We ran DFT-r2SCAN on TiPdZn (space group P-62m) and found that its Ti local moment is 0.51 μ_B.

When AuEu (space group Pnma, No. 62) is calculated with DFT-r2SCAN, the Eu 5d PDOS per atom integrated over occupied states is 1.6, the occupied Eu 5d band centre relative to EF is -2.70 eV, the Eu 4f PDOS per atom integrated over occupied states is 6.9, the occupied Eu 4f band centre relative to EF is -0.39 eV, the Au 5d PDOS per atom integrated over occupied states is 9.6 and the occupied Au 5d band centre relative to EF is -4.84 eV.

When AlCuLa2 (space group Imm2, No. 44) is calculated with DFT-r2SCAN, the mean Bader effective charge QB of La is 0.94 e, the mean Bader effective charge QB of Cu is -1.51 e and the mean Bader effective charge QB of Al is -0.37 e.

When Al4Mg7La3 (space group C2/m, No. 12) is calculated with DFT-r2SCAN, the optical reflectivity R at 450 nm is 61 %, the optical reflectivity R at 550 nm is 60 %, the optical reflectivity R at 633 nm is 60 % and the optical reflectivity R at 650 nm is 61 %.